formula & symmetry & system & method & result \\
\hline
Rh$_{16}$Hf$_6$Si$_7$ & Fm-3m, no. 225 & - & r2SCAN & computed band gap 0.00 eV \\
ZnGd$_2$Te$_4$ & Fd-3m, no. 227 & - & r2SCAN & mass per unit volume 6.19 g/cm³; decomposition energy ΔE$_d$ (compound minus competing phases) 55 meV per atom; atomisation energy per atom 3.95 eV/atom; total density of states (TDOS) at E$_F$ 0.01 per eV per atom \\
AlNaP$_8$ & P-1, no. 2 & - & HSE06 & computed band gap 1.18 eV \\
HfAuCsSe$_2$S & Cmcm, no. 63 & no spin & r2SCAN & E$_{form}$ -1.19 eV/atom \\
VO & Pbcm, no. 57 & double counting: following, kelvin: 600 & PBEsol+DMFT at 600 K, paramagnetic & band gap of the paramagnetic state from DMFT 1.3 eV; largest long-lived local moment of the paramagnet along a single axis from dynamical mean-field theory 2.8 Bohr magnetons; max. local √⟨m_z²⟩ (DMFT) 2.88 Bohr magnetons \\
Li2ReI6 & P-62m & - & r2SCAN+rVV10 & maximum local magnetic moment 1.55 Bohr magnetons; magnetization 0.00 T \\
Ga$_4$NiLi$_2$ & P4/mmm, no. 123 & element: Li & r2SCAN & average voltage V$_{ave}$ on Li uptake 0.51 V \\
ZnTe & P6$_4$22, no. 181 & - & an optimally tuned hybrid (PBE-based) & tuned SR EXX fraction 29.1 %; position variance ⟨r²⟩ − ⟨r⟩² of the tuning Wannier function 3.75 Å² \\